Simulation summary

According to r2SCAN+D3(BJ)+SOC, a neutral Ta interstitial in TaWMoP3 (Pmm2) (48-atom cell, from the pure elements) (remark: doubtful: it includes the strain energy of another functional's geometry) has an energy of formation of 6.52 eV.
According to TPSS, neutral H in an interstitial position in monoclinic Al4ZnO7 (C2/c, #15) (pure-element reservoirs, 48-atom supercell) (remark: doubtful: it includes the strain energy of another functional's geometry) has an energy of formation of 2.82 eV.
According to r2SCAN+D3(BJ), a neutral As-on-Ga antisite in InGaAs2 (Pmc21) (32-atom cell, from the pure elements) has an energy of formation of 2.21 eV.
According to DFT (r2SCAN), a neutral vacant Ir site in cubic MnIrBa2O6 (Fm-3m, #225) (pure-element reservoirs, 40-atom supercell) (remark: doubtful) has an energy of formation of 3.30 eV.
At the DFT-PBEsol level, the neutral Y self-interstitial in tetragonal Al3AuY4 (P4/mmm, #123) (pure-element reservoirs, 32-atom supercell) (remark: doubtful) shows an energy of formation of 2.53 eV.
According to hybrid DFT (HSE06), neutral antisite Na on the Ag sublattice in tetragonal In2AgNaTe4 (I-4, #82) (pure-element reservoirs, 32-atom supercell) (remark: doubtful: it includes the strain energy of another functional's geometry) has an energy of formation of -1.17 eV.
According to r2SCAN+D3(BJ)+SOC, a neutral vacant Sr site (12-fold site) in trigonal Ga2Au4Mg2Sr3 (P-3m1, #164) (pure-element reservoirs, 33-atom supercell) (remark: doubtful: it includes the strain energy of another functional's geometry) has an energy of formation of 3.48 eV.
At the r2SCAN+rVV10 level, neutral antisite W on the Ti sublattice in tetragonal CuWTi2 (P4/mmm, #123) (pure-element reservoirs, 32-atom supercell) shows an energy of formation of 0.50 eV.